Calculated properties

UFe₂P₂ [P4/nmm], +1.5% biaxial strain parallel to (001) / optB86b-vdW / magnetic moment 0.1 μB per atom
SrCu2SiSe4 [I222] / MN12-SX / onset of strong absorption (10 per μm) 3.162 eV / reflectance at 589 nm 21.45 % / refractive index at 589 nm 2.725 / extinction coefficient at 589 nm 0.034 / refractive index at 193 nm 2.564 / extinction coefficient at 193 nm 1.767
Nb₄Ir₄Ga₂BiSb [I4̄], [110]–[001] shear strain: +4.5% / HSE (remark: doubtful) / electron effective mass 0.28 electron masses
FePtCu₂ [I4̄m2] / r²SCAN / volume 13 Å³ per atom
X2-Sc₂SiO₅ [C2/c], +1.5% biaxial strain parallel to (001) / r²SCAN / lattice constant a 13.91 Å / lattice constant b 6.535 Å / lattice constant c 9.848 Å / density 3.455 g/cm³ / mean distance to the nearest neighbour 1.778 Å / shortest distance from O to its first shell of neighbours 1.624 Å; vs lab value: unstrained Sc2SiO5 (monoclinic C2/c): density = 3.52 g/cm³ (single crystal)
Mo₂IrNiSi₂ [F4̄3m], 8 GPa / vdW-DF / density of states within about 0.4 eV of the Fermi level 0.925 states/eV per atom
CrRu₂Ni₉ [P4/mmm] / SevenNet-l3i5 (machine-learned potential) / formation energy 0.0 eV per atom
SnVMoS₆ [P3m1], 4 GPa / LDA / magnetic moment 0.0 μB per atom
Li5CoSeO2 [P4/mmm] / HSE / computed band gap 1.8 eV
PbFCl-type GdOCl / r²SCAN / volume 17 Å³ per atom
L12 TiPd₃ [Pm3̄m], -2.4% biaxial strain parallel to (111) / optB88-vdW (remark: doubtful: the average over energy may be far from the value at the Fermi level itself, and can even change the other way) / density of states within about 0.2 eV of the Fermi level 0.579 states/eV per atom / mean Fermi velocity 2.163 10⁵ m/s
Ta2Pt3S6Se4 [P3m1] / LDA / density of states within about 0.4 eV of the Fermi level 0.289 states/eV per atom
Ag₂Cr₃TaS₈ [R3̄m], spin-parallel state / HSE / magnetic moment 0.6 μB per atom
Rb₃SbF₆ [R3], -1% biaxial strain parallel to (0001) / SevenNet-l3i5 (machine-learned potential) / energy relative to the unstrained cell 0.693 meV/atom / mean in-plane stress, positive in tension -0.500 GPa
Sr₂HFBr₂ [P4̄m2], with the lattice vectors of Ba₂HFBr₂ / r2SCANh / computed smallest direct gap 5.277 eV
C₂₆H₈Cl₂F₁₄N₂O₄ [P1̄] / rVV10 / lowest optical phonon at the zone centre (negative if imaginary) 41.15 cm⁻¹
CdZn₂O₃ [P3m1], +2.25% biaxial strain parallel to (101̄0) / HSE / computed smallest direct gap 1.058 eV
Hf₂Pt₂S₃Se₅ [Pm] / rev-vdW-DF2 (remark: doubtful: the gap is so narrow that the bands may be crossed or inverted) / computed band gap 0.1 eV
Fe₆BN₂ [P3̄1m], 15 GPa / GGA-PBEsol / density of states within about 0.2 eV of the Fermi level 1.076 states/eV per atom / spin polarisation near the Fermi level -48.30 % / largest spin moment on one atom 1.401 μB
In₃Al₂N₄As [Imm2], +1.6% biaxial strain parallel to (001) / GGA-PBEsol / volume 15 Å³ per atom
Zr2Pd2Sn [P4/mbm] / GGA-PBEsol / formation energy -0.7 eV per atom
Ag₂SnSSe₂ [Cmc2₁] / PET-MAD-S 1.6 (machine-learned potential) / lowest optical phonon at the zone centre (negative if imaginary) 22.49 cm⁻¹
PbSnSeTe [Pmm2], under biaxial strain of +2.4% in the (001) plane, other dimensions fixed / r²SCAN / energy relative to the unstrained cell 10.58 meV/atom / mean in-plane stress, positive in tension 2.187 GPa
PS₂ [C2] / r2SCAN+D3(BJ) / formation energy -0.2 eV per atom